Relaxed structures from a DFT study of an O vacancy near the interface of HfO2 on GaN(0001)

They can include metastable forms and reference structures, such as a clean host or a free molecule. Learned potentials proposed many of the starting structures, and made any amorphous part.

A periodic cell (Ga75H4Hf36N75O72, charge +2), relaxed in r2SCAN:
262
Lattice="11.4785 0 0 -0.4415 11.47 0 0.3635 -0.1144 23.3649" pbc="T T T"
N 6.715 0.395 0.085
N 8.935 2.56 0.07
N 5.784 3.285 0.063
N 2.558 3.921 0.089
N 10.94 4.664 0.134
N 4.961 6.244 0.056
N 1.688 6.905 0.06
N 10.203 7.828 0.092
N 0.921 10.197 0.11
N 0.528 1.514 0.201
N 6.903 8.597 0.179
N 7.993 5.601 0.259
N 9.263 10.873 0.316
N 3.66 0.926 0.367
Ga 3.467 7.403 0.538
Ga 4.371 4.473 0.701
Ga 0.514 8.352 0.699
Ga 8.822 9.02 0.728
Ga 8.493 0.85 0.797
Ga 10.709 2.871 0.825
Ga 7.538 3.748 0.773
Ga 1.216 5.18 0.769
Ga 9.816 6.055 0.82
Ga 5.38 1.583 0.888
Ga 2.195 2.199 0.881
Ga 6.116 10.154 0.871
Ga 2.457 10.797 0.948
Ga 6.598 6.776 0.956
Ga 11.044 11.338 1
N 3.567 7.634 2.558
N 7.561 3.787 2.741
N 4.424 4.541 2.691
N 1.343 5.282 2.731
N 0.484 8.365 2.686
N 8.847 9.104 2.708
N 5.791 9.96 2.73
N 8.444 0.735 2.751
N 5.356 1.519 2.807
N 2.245 2.225 2.815
N 10.661 2.973 2.786
N 9.761 6.069 2.768
N 6.65 6.829 2.837
N 2.687 10.653 2.801
N 11.069 11.378 2.889
Ga 1.8 7.082 3.318
Ga 6.686 0.269 3.444
Ga 3.596 0.995 3.447
Ga 8.888 2.516 3.422
Ga 5.785 3.324 3.398
Ga 2.677 4.034 3.395
Ga 11.075 4.777 3.414
Ga 8.009 5.555 3.432
Ga 4.845 6.327 3.351
Ga 10.2 7.854 3.385
Ga 7.11 8.623 3.417
Ga 4.028 9.362 3.35
Ga 9.275 10.883 3.433
Ga 0.482 1.719 3.473
Ga 0.913 10.09 3.467
N 5.795 3.298 5.342
N 2.695 4.045 5.346
N 4.883 6.349 5.307
N 1.817 7.101 5.295
N 10.205 7.869 5.343
N 4.035 9.382 5.3
N 6.688 0.22 5.364
N 3.591 0.976 5.369
N 0.489 1.741 5.403
N 8.89 2.511 5.374
N 11.084 4.804 5.368
N 8.001 5.578 5.372
N 7.115 8.637 5.351
N 0.938 10.138 5.39
N 9.311 10.906 5.37
Ga 8.454 0.724 6.024
Ga 5.365 1.505 5.981
Ga 2.262 2.26 5.999
Ga 10.654 3.03 6.04
Ga 7.566 3.792 6.002
Ga 4.462 4.567 5.975
Ga 1.374 5.325 5.991
Ga 9.771 6.088 6.015
Ga 6.655 6.851 5.988
Ga 3.568 7.611 5.984
Ga 0.49 8.35 6.013
Ga 8.883 9.13 6.03
Ga 5.79 9.902 5.995
Ga 2.715 10.653 5.994
Ga 11.08 11.423 6.016
N 5.384 1.491 7.908
N 2.28 2.267 7.934
N 7.583 3.793 7.946
N 4.486 4.571 7.917
N 6.668 6.867 7.945
N 3.575 7.622 7.94
N 5.796 9.905 7.935
N 2.717 10.668 7.934
N 11.537 -0.025 7.957
N 8.468 0.717 7.967
N 10.674 3.043 8.005
N 1.383 5.334 7.958
N 9.777 6.097 7.973
N 0.488 8.371 7.967
N 8.891 9.145 7.977
Ga 3.62 0.995 8.542
Ga 5.803 3.274 8.535
Ga 6.69 0.211 8.583
Ga 0.533 1.745 8.606
Ga 8.895 2.502 8.585
Ga 2.728 4.052 8.552
Ga 11.101 4.846 8.642
Ga 8 5.593 8.579
Ga 4.902 6.352 8.591
Ga 1.82 7.115 8.615
Ga 7.122 8.654 8.625
Ga 4.041 9.402 8.593
Ga 0.941 10.172 8.571
Ga 9.354 10.919 8.646
Ga 10.198 7.875 8.654
N 6.709 0.205 10.522
N 3.655 1.012 10.465
N 5.819 3.257 10.46
N 2.77 4.048 10.491
N 7.987 5.594 10.529
N 4.034 9.419 10.544
N 0.941 10.198 10.508
N 0.574 1.767 10.575
N 8.906 2.491 10.552
N 4.886 6.36 10.556
N 1.807 7.123 10.598
N 10.196 7.885 10.614
N 7.122 8.68 10.575
N 9.389 10.933 10.605
N 11.12 4.865 10.654
Ga 7.557 3.788 11.042
Ga 2.38 2.273 11.13
Ga 10.687 3.037 11.077
Ga 4.537 4.533 11.127
Ga 6.675 6.899 11.136
Ga 0.477 8.451 11.144
Ga 2.715 10.722 11.086
Ga 8.455 0.676 11.152
Ga 5.41 1.493 11.167
Ga 1.481 5.29 11.166
Ga 3.576 7.661 11.193
Ga 11.587 -0.014 11.267
Ga 9.711 6.122 11.301
Ga 8.881 9.162 11.348
Ga 5.779 9.943 11.251
O 10.63 2.832 12.935
O 7.538 3.692 12.911
H 8.844 9.252 12.899
O 2.518 11.054 12.866
O 5.421 1.272 12.977
O 2.529 2.411 13.024
O 4.843 4.249 12.953
O 2.108 5.305 12.981
O 6.429 6.916 12.982
O 0.659 8.648 13.023
O 0.349 0.119 13.144
O 8.348 0.634 13.066
O 9.271 6.235 13.079
O 3.421 7.892 13.083
O 5.654 9.944 13.109
Hf 8.839 2.495 13.893
Hf 1.594 7.09 13.935
Hf 0.735 1.977 13.989
Hf 6.509 5.126 14.081
Hf 3.945 0.844 14.165
Hf 5.165 8.05 14.182
Hf 1.242 10.24 14.34
Hf 3.414 4.396 14.361
O 4.756 6.056 14.633
Hf 6.875 11.124 14.555
O 0.017 6.022 14.695
Hf 9.48 6.217 15.013
O 6.818 9.048 14.966
O 8.963 4.131 15.06
O 1.913 0.847 15.16
O 1.53 3.448 15.242
O 3.1 10.464 15.164
O 10.478 1.89 15.387
O 4.026 2.56 15.447
O 7.733 1.712 15.453
O 2.48 5.979 15.488
O 1.47 8.323 15.543
O 5.586 0.379 15.553
O 7.48 6.339 15.554
O 6.054 4.13 15.785
O -0.126 10.209 15.819
O 8.545 10.773 15.857
O 4.3 8.392 16.137
O 9.744 7.979 16.239
Hf 0.761 5.01 16.345
Hf 7.872 8.895 16.613
Hf 10.709 0.211 16.668
Hf 6.053 2.231 16.674
O 10.074 5.286 16.836
Hf 9.433 3.194 16.9
Hf 4.204 10.405 16.856
Hf 2.553 2.242 17.019
Hf 3.029 7.193 17.097
Hf 0.052 8.64 17.192
O 6.232 10.13 17.178
O 2.469 4.395 17.423
Hf 6.73 5.457 17.394
O 4.677 5.912 17.373
O 0.861 1.249 17.529
O 7.588 3.441 17.554
O 0.784 6.629 17.604
O 3.566 0.544 17.666
O 11.451 3.687 17.685
O 6.986 7.49 17.842
O 9.84 1.477 18.047
O 2.129 8.922 17.986
O 4.473 2.85 18.081
O 10.68 10.236 18.213
O 6.135 0.935 18.349
O 8.246 9.596 18.64
Hf 3.908 4.702 18.802
O 8.501 5.748 18.762
Hf 10.495 5.587 18.876
O 4.406 9.996 18.904
O 10.342 7.643 19.146
Hf 11.567 2.262 19.176
O 5.935 4.816 19.231
Hf 6.411 10.582 19.159
O 2.248 2.617 19.319
O 3.316 6.894 19.298
Hf 4.326 1.121 19.578
Hf 8.052 7.569 19.577
O 10.093 3.692 19.652
Hf 2.953 9.038 19.88
Hf 9.644 10.485 19.95
O 11.355 0.599 20.334
O 6.423 8.81 20.276
O 2.265 10.809 20.327
O 8.364 0.168 20.432
O 1.413 5.097 20.536
O 5.542 2.502 20.669
O 5.726 0.06 20.768
O 1.307 7.92 20.771
O 3.938 4.711 20.961
O 9.004 8.754 21.024
Hf 6.179 4.387 21.143
O 10.141 5.867 21.081
O 7.024 6.37 21.071
O 0.281 2.865 21.296
O 7.948 3.392 21.269
Hf 2.612 6.472 21.286
Hf 10.819 7.847 21.289
O 11.14 9.89 21.279
O 2.963 1.478 21.42
Hf 2.226 3.351 21.362
Hf 7.088 1.355 21.478
Hf 1.368 0.025 21.613
Hf 10.021 3.896 21.661
Hf 5.973 7.864 21.909
N 3.967 8.195 21.857
H 8.269 5.71 22.628
H 3.93 0.907 22.709
H 9.74 10.759 22.67

A periodic cell (Ga75H4Hf36N75O72, charge +1, net moment 1 μB), relaxed in r2SCAN:
262
Lattice="11.4785 0 0 -0.4415 11.47 0 0.3635 -0.1144 23.3649" pbc="T T T"
N 6.71 0.414 0.077
N 8.958 2.59 0.094
N 5.782 3.357 0.078
N 2.563 3.953 0.118
N 10.965 4.706 0.144
N 4.914 6.37 0.14
N 1.765 6.971 0.115
N 10.217 7.864 0.089
N 0.992 10.229 0.113
N 0.551 1.557 0.185
N 6.908 8.642 0.184
N 7.992 5.641 0.269
N 9.308 10.909 0.306
N 3.671 0.95 0.394
Ga 4.376 4.533 0.707
Ga 0.528 8.402 0.703
Ga 8.8 9.07 0.708
Ga 8.491 0.851 0.784
Ga 10.731 2.899 0.831
Ga 7.546 3.781 0.775
Ga 1.235 5.218 0.795
Ga 9.823 6.091 0.819
Ga 3.48 7.448 0.814
Ga 5.912 10.135 0.838
Ga 5.391 1.629 0.876
Ga 2.219 2.194 0.895
Ga 2.677 10.666 0.893
Ga 6.609 6.846 0.968
Ga -0.369 11.371 0.987
N 8.451 0.753 2.745
N 7.568 3.811 2.749
N 4.431 4.569 2.712
N 3.561 7.633 2.738
N 0.49 8.387 2.699
N 8.853 9.13 2.703
N 5.367 1.541 2.805
N 2.253 2.248 2.829
N 10.671 2.995 2.794
N 1.347 5.309 2.756
N 9.766 6.092 2.773
N 5.788 9.972 2.757
N 2.701 10.668 2.814
N 6.657 6.855 2.857
N 11.083 11.402 2.881
Ga 6.695 0.279 3.432
Ga 3.602 1.001 3.434
Ga 8.892 2.531 3.413
Ga 5.791 3.339 3.398
Ga 2.685 4.053 3.405
Ga 11.075 4.796 3.419
Ga 8.015 5.579 3.435
Ga 4.872 6.33 3.413
Ga 1.775 7.099 3.387
Ga 10.2 7.884 3.381
Ga 7.114 8.658 3.416
Ga 4.035 9.404 3.41
Ga 9.287 10.905 3.417
Ga 0.491 1.738 3.474
Ga 0.935 10.121 3.456
N 5.798 3.31 5.347
N 1.806 7.111 5.346
N 10.203 7.883 5.347
N 6.692 0.232 5.363
N 3.594 0.989 5.369
N 0.489 1.754 5.407
N 8.891 2.522 5.372
N 2.696 4.06 5.36
N 11.083 4.816 5.376
N 8.004 5.592 5.38
N 4.893 6.357 5.355
N 7.118 8.651 5.36
N 4.037 9.397 5.352
N 0.939 10.152 5.392
N 9.314 10.921 5.364
Ga 8.455 0.735 6.018
Ga 5.367 1.513 5.977
Ga 2.264 2.269 5.996
Ga 10.652 3.04 6.04
Ga 7.568 3.802 6
Ga 4.465 4.572 5.99
Ga 1.369 5.329 6.011
Ga 9.772 6.103 6.018
Ga 6.666 6.868 6.004
Ga 3.569 7.623 6.006
Ga 0.482 8.372 6.026
Ga 8.883 9.146 6.029
Ga 5.797 9.918 6.008
Ga 2.711 10.671 6.004
Ga 11.08 11.434 6.013
N 5.381 1.495 7.909
N 2.274 2.272 7.934
N 7.582 3.798 7.946
N 4.482 4.574 7.929
N 5.796 9.912 7.948
N 2.71 10.675 7.944
N 11.53 -0.018 7.958
N 8.464 0.722 7.966
N 10.668 3.048 8.008
N 1.376 5.335 7.975
N 9.773 6.103 7.978
N 6.669 6.876 7.961
N 3.57 7.626 7.96
N 0.48 8.378 7.979
N 8.888 9.154 7.982
Ga 3.615 1.002 8.54
Ga 5.802 3.278 8.534
Ga 6.688 0.218 8.588
Ga 0.527 1.75 8.607
Ga 8.89 2.505 8.588
Ga 2.724 4.052 8.556
Ga 11.093 4.848 8.649
Ga 7.997 5.596 8.584
Ga 4.899 6.356 8.597
Ga 1.812 7.119 8.621
Ga 7.121 8.663 8.637
Ga 4.038 9.409 8.599
Ga 0.933 10.179 8.575
Ga 9.348 10.927 8.65
Ga 10.19 7.881 8.659
N 6.7 0.206 10.527
N 3.643 1.01 10.459
N 5.813 3.261 10.456
N 2.763 4.042 10.492
N 7.978 5.59 10.531
N 4.028 9.418 10.548
N 0.931 10.195 10.509
N 0.565 1.764 10.577
N 8.896 2.486 10.554
N 4.877 6.359 10.56
N 1.797 7.119 10.601
N 10.184 7.881 10.618
N 7.115 8.684 10.585
N 9.377 10.935 10.611
N 11.108 4.86 10.66
Ga 7.548 3.784 11.049
Ga 2.371 2.269 11.133
Ga 10.675 3.031 11.083
Ga 4.528 4.533 11.128
Ga 6.667 6.899 11.136
Ga 0.466 8.448 11.143
Ga 2.706 10.72 11.08
Ga 8.441 0.674 11.169
Ga 5.397 1.498 11.154
Ga 1.472 5.282 11.162
Ga 3.566 7.66 11.195
Ga 11.578 -0.019 11.269
Ga 9.7 6.118 11.306
Ga 5.769 9.947 11.267
Ga 8.874 9.161 11.355
O 10.61 2.811 12.936
O 7.524 3.674 12.914
O 4.83 4.241 12.948
H 8.85 9.248 12.905
O 2.505 11.041 12.858
O 5.382 1.297 12.955
O 2.515 2.395 13.022
O 2.096 5.28 12.97
O 6.419 6.91 12.975
O 0.64 8.627 13.018
O 0.336 0.095 13.141
O 8.317 0.62 13.087
O 9.246 6.217 13.08
O 3.4 7.88 13.079
O 5.633 9.947 13.122
Hf 8.824 2.477 13.906
Hf 1.566 7.056 13.921
Hf 0.717 1.952 13.993
Hf 6.492 5.119 14.075
Hf 3.934 0.837 14.151
Hf 5.153 8.048 14.171
Hf 1.245 10.214 14.338
Hf 3.399 4.374 14.361
O 4.735 6.051 14.617
Hf 6.892 11.098 14.61
O 11.469 5.991 14.689
O 6.84 9.014 14.937
Hf 9.456 6.188 15.018
O 8.938 4.11 15.062
O 3.109 10.446 15.147
O 1.902 0.816 15.15
O 1.512 3.423 15.222
O 10.475 1.861 15.38
O 4.009 2.548 15.443
O 5.583 0.401 15.525
O 7.765 1.705 15.514
O 2.45 5.932 15.476
O 1.48 8.292 15.514
O 7.455 6.336 15.557
O 6.04 4.114 15.761
O -0.124 10.174 15.814
O 8.574 10.731 15.839
O 4.321 8.389 16.114
O 9.732 7.946 16.223
Hf 0.727 4.966 16.345
Hf 7.872 8.844 16.598
Hf 10.717 0.186 16.665
Hf 6.006 2.233 16.69
O 10.018 5.252 16.838
Hf 4.229 10.41 16.828
Hf 9.375 3.142 16.91
Hf 2.552 2.216 17.023
Hf 3.021 7.187 17.04
O 6.273 10.168 17.102
Hf 0.05 8.613 17.191
O 4.618 5.845 17.32
O 2.415 4.322 17.423
Hf 6.652 5.448 17.395
O 0.852 1.224 17.524
O 3.572 0.512 17.647
O 7.538 3.441 17.575
O 0.732 6.595 17.573
O 11.4 3.641 17.663
O 6.954 7.486 17.852
O 2.062 8.898 17.925
O 9.831 1.432 18.053
O 4.451 2.857 18.088
O 10.696 10.222 18.216
O 6.103 0.904 18.323
O 8.257 9.582 18.613
O 8.458 5.739 18.802
O 4.445 9.854 18.82
Hf 3.767 4.762 18.861
Hf 10.441 5.569 18.853
O 10.318 7.622 19.135
Hf 6.405 10.559 19.123
Hf 11.584 2.246 19.18
O 5.861 4.844 19.216
O 3.276 6.865 19.153
O 2.273 2.48 19.312
Hf 4.287 1.148 19.566
O 10.08 3.665 19.647
Hf 8.042 7.588 19.585
Hf 2.938 8.986 19.799
Hf 9.665 10.483 19.942
O 1.781 4.999 20.286
O 6.493 8.847 20.312
O 2.323 10.805 20.292
O 8.36 0.143 20.403
O 11.35 0.622 20.396
O 5.56 2.476 20.65
O 5.712 0.026 20.718
O 1.31 7.797 20.773
O 9.04 8.77 21.015
Hf 6.199 4.362 21.084
O 4.067 4.717 21.075
O 10.226 5.834 21.073
O 7.01 6.385 21.107
O 11.22 9.862 21.21
O 0.326 2.966 21.271
O 7.968 3.338 21.263
Hf 10.838 7.832 21.284
Hf 7.081 1.301 21.449
O 3.008 1.474 21.427
Hf 2.282 3.344 21.398
Hf 2.722 6.5 21.378
N 3.977 8.125 21.477
Hf 1.436 -0.02 21.604
Hf 10.021 3.878 21.66
Hf 5.925 7.874 21.901
H 8.254 5.743 22.638
H 3.959 0.923 22.735
H 9.777 10.81 22.66

A periodic cell (Ga75H4Hf36N75O72), relaxed in r2SCAN:
262
Lattice="11.4785 0 0 -0.4415 11.47 0 0.3635 -0.1144 23.3649" pbc="T T T"
N 6.71 0.473 0.05
N 8.999 2.706 0.129
N 5.807 3.512 0.098
N 2.636 4.061 0.137
N 11.07 4.812 0.134
N 10.25 7.938 0.068
N 6.93 8.696 0.132
N 1.033 10.323 0.079
N 0.64 1.792 0.163
N 9.366 11.031 0.245
N 8.035 5.732 0.31
N 1.852 7.104 0.262
N 3.71 1.006 0.431
N 4.93 6.607 0.44
Ga 8.794 9.168 0.63
Ga 4.434 4.727 0.746
Ga 0.545 8.501 0.713
Ga 8.495 0.937 0.754
Ga 7.571 3.889 0.812
Ga 9.873 6.161 0.814
Ga 5.796 10.113 0.77
Ga 0.151 0.065 0.909
Ga 5.425 1.742 0.857
Ga 10.758 3.047 0.862
Ga 1.312 5.33 0.876
Ga 3.545 7.836 0.949
Ga 2.863 10.6 0.853
Ga 2.325 2.272 0.985
Ga 6.692 7.006 1.039
N 8.475 0.834 2.721
N 0.505 8.478 2.713
N 8.88 9.22 2.664
N 0.082 0.041 2.818
N 5.399 1.625 2.798
N 10.696 3.086 2.819
N 7.595 3.891 2.779
N 4.463 4.654 2.759
N 1.381 5.388 2.82
N 9.805 6.167 2.777
N 5.804 10.039 2.753
N 2.724 10.751 2.821
N 2.293 2.339 2.885
N 6.715 6.944 2.93
N 3.574 7.737 2.885
Ga 6.718 0.337 3.4
Ga 3.638 1.057 3.436
Ga 8.914 2.6 3.413
Ga 5.814 3.414 3.413
Ga 11.102 4.88 3.448
Ga 4.905 6.427 3.427
Ga 1.796 7.194 3.423
Ga 10.214 7.972 3.365
Ga 7.145 8.763 3.42
Ga 0.966 10.222 3.431
Ga 9.326 10.987 3.368
Ga 0.516 1.822 3.478
Ga 2.729 4.144 3.451
Ga 8.054 5.658 3.457
Ga 4.059 9.509 3.468
N 10.213 7.943 5.344
N 9.338 10.982 5.335
N 6.71 0.29 5.351
N 3.614 1.048 5.38
N 0.507 1.813 5.412
N 8.91 2.576 5.375
N 5.816 3.365 5.366
N 2.716 4.121 5.399
N 11.098 4.874 5.402
N 8.028 5.645 5.404
N 4.916 6.415 5.386
N 1.811 7.171 5.385
N 7.139 8.722 5.374
N 4.055 9.471 5.406
N 0.949 10.219 5.384
Ga 11.535 0.021 6.006
Ga 8.47 0.784 6.001
Ga 5.387 1.564 5.976
Ga 2.284 2.322 6.001
Ga 10.666 3.092 6.043
Ga 7.587 3.854 6.005
Ga 4.49 4.632 6.005
Ga 1.383 5.388 6.031
Ga 9.789 6.164 6.028
Ga 6.687 6.93 6.005
Ga 3.585 7.68 6.012
Ga 0.488 8.437 6.023
Ga 8.901 9.21 6.02
Ga 5.819 9.983 6.02
Ga 2.717 10.734 6.013
N 5.385 1.526 7.913
N 2.279 2.301 7.943
N 4.491 4.606 7.946
N 11.533 0.017 7.958
N 8.467 0.753 7.957
N 10.674 3.079 8.014
N 7.589 3.829 7.954
N 1.38 5.364 7.993
N 9.78 6.139 7.988
N 6.677 6.912 7.97
N 3.575 7.658 7.972
N 0.481 8.415 7.981
N 8.894 9.191 7.979
N 5.804 9.947 7.963
N 2.709 10.711 7.957
Ga 3.62 1.033 8.547
Ga 5.807 3.305 8.535
Ga 6.691 0.252 8.589
Ga 0.532 1.781 8.61
Ga 8.896 2.531 8.582
Ga 2.73 4.08 8.557
Ga 8.002 5.628 8.583
Ga 4.906 6.389 8.601
Ga 1.814 7.152 8.617
Ga 7.128 8.694 8.639
Ga 4.04 9.441 8.596
Ga 0.933 10.21 8.575
Ga 9.35 10.958 8.642
Ga 11.094 4.876 8.653
Ga 10.193 7.916 8.659
N 6.689 0.219 10.529
N 3.637 1.022 10.47
N 8.892 2.491 10.549
N 5.807 3.268 10.456
N 2.76 4.046 10.493
N 7.975 5.599 10.529
N 4.019 9.427 10.548
N 0.923 10.199 10.509
N 0.558 1.773 10.585
N 4.871 6.369 10.565
N 1.787 7.122 10.597
N 10.176 7.894 10.617
N 7.111 8.69 10.592
N 9.369 10.943 10.604
N 11.1 4.866 10.664
Ga 7.546 3.792 11.036
Ga 2.364 2.277 11.142
Ga 10.665 3.038 11.092
Ga 4.522 4.54 11.125
Ga 1.465 5.283 11.149
Ga 6.664 6.902 11.143
Ga 0.46 8.449 11.141
Ga 2.698 10.727 11.077
Ga 8.433 0.679 11.158
Ga 5.389 1.51 11.17
Ga 3.552 7.667 11.19
Ga 11.568 -0.018 11.259
Ga 9.695 6.128 11.299
Ga 5.76 9.953 11.258
Ga 8.868 9.172 11.357
O 10.577 2.785 12.941
O 7.49 3.635 12.892
O 4.792 4.179 12.941
H 8.84 9.256 12.907
O 2.474 11.005 12.858
O 5.349 1.263 12.967
O 2.486 2.371 13.036
O 2.062 5.226 12.965
O 6.399 6.852 12.977
O 0.613 8.573 13.018
O 0.304 0.048 13.131
O 8.281 0.581 13.072
O 9.243 6.202 13.072
O 3.356 7.845 13.072
O 5.614 9.915 13.109
Hf 8.78 2.428 13.899
Hf 1.517 6.983 13.916
Hf 0.674 1.891 13.989
Hf 6.444 5.048 14.075
Hf 3.904 0.781 14.167
Hf 5.107 7.981 14.158
Hf 1.224 10.151 14.338
Hf 3.355 4.286 14.354
O 4.683 5.996 14.591
Hf 6.849 11.034 14.582
O 11.428 5.918 14.693
O 6.768 8.954 14.934
Hf 9.411 6.116 15.007
O 1.864 0.742 15.134
O 8.83 4.054 15.053
O 3.085 10.38 15.14
O 1.479 3.339 15.231
O 10.417 1.789 15.352
O 5.556 0.336 15.523
O 7.729 1.646 15.516
O 3.957 2.474 15.469
O 2.402 5.83 15.477
O 1.46 8.205 15.505
O 7.402 6.284 15.551
O 5.982 4.035 15.746
O 11.296 10.071 15.773
O 8.505 10.634 15.797
O 4.285 8.331 16.091
O 9.658 7.852 16.212
Hf 0.682 4.869 16.349
Hf 10.633 0.071 16.614
Hf 7.788 8.747 16.598
Hf 5.94 2.149 16.709
O 9.986 5.118 16.791
Hf 4.201 10.345 16.836
Hf 9.301 3.032 16.904
Hf 2.45 2.105 17.049
Hf 2.976 7.135 16.993
O 6.235 10.095 17.124
Hf -0.018 8.523 17.188
O 4.59 5.779 17.262
Hf 6.605 5.386 17.373
O 0.749 1.074 17.463
O 2.351 4.241 17.487
O 3.503 0.412 17.62
O 7.469 3.343 17.572
O 11.379 3.495 17.622
O 0.627 6.489 17.578
O 6.88 7.417 17.861
O 1.938 8.803 17.901
O 9.743 1.306 18.023
O 4.355 2.761 18.112
O 10.606 10.135 18.169
O 5.995 0.79 18.328
O 8.19 9.495 18.62
O 8.386 5.681 18.71
Hf 3.759 4.725 18.825
Hf 10.337 5.51 18.785
O 4.385 9.636 18.777
O 3.197 6.778 19.042
Hf 11.478 2.09 19.136
O 10.254 7.555 19.1
O 5.814 4.72 19.181
Hf 6.307 10.385 19.167
O 2.102 2.202 19.271
O 9.96 3.591 19.542
Hf 4.171 1.099 19.556
Hf 8.009 7.524 19.607
Hf 2.862 8.802 19.774
Hf 9.619 10.37 19.922
O 2.354 10.724 20.18
O 6.437 8.666 20.346
O 8.274 0.005 20.401
O 11.261 0.52 20.471
O 2.523 4.641 20.563
O 5.604 -0.051 20.691
O 5.394 2.474 20.73
O 1.297 7.464 20.787
O 10.214 5.745 20.997
O 9.057 8.72 21.017
O 11.351 9.673 20.974
Hf 6.27 4.296 21.058
O 7.259 6.235 21.114
O 11.652 2.966 21.153
O 7.964 3.128 21.215
Hf 10.845 7.717 21.276
Hf 6.992 1.179 21.403
O 2.94 1.355 21.442
O 4.747 5.607 21.439
N 3.883 8.15 21.46
Hf 1.031 11.246 21.501
Hf 9.906 3.822 21.587
Hf 2.826 6.46 21.642
Hf 2.055 3.082 21.688
Hf 5.763 7.486 21.849
H 9.774 11.005 22.596
H 8.258 5.835 22.68
H 3.975 0.954 22.778
